Calculated properties

HfPtSi2 (Pmn21) / DFT-r2SCAN / density of states N(E) averaged over approximately E_F ± 0.4 eV 0.320 states/eV per atom